Simulation summary

[PBEsol] F/Si(111) at +2% strain (remark: counted from the hydrogen-terminated face): induced surface stress = -0.348 N/m
[PBEsol] H-terminated diamond (111) under +3% strain (remark: counted from the hydrogen-terminated face): induced surface stress = 0.000 N/m
[LDA] CH3 bound to the −2.5%-strained (111) surface of silicon (remark: counted from the hydrogen-terminated face): induced surface stress = 0.180 N/m
[PBEsol] equimolar mixed monolayer of CN, F and P chemisorbed on C-terminated 3C-SiC(111) strained by −1.5% (remark: counted from the hydrogen-terminated face): induced surface stress = -4.21 N/m
[PBEsol] ⅔ CN + ⅓ N on Si(111) (remark: counted from the hydrogen-terminated face): induced surface stress = 5.87 N/m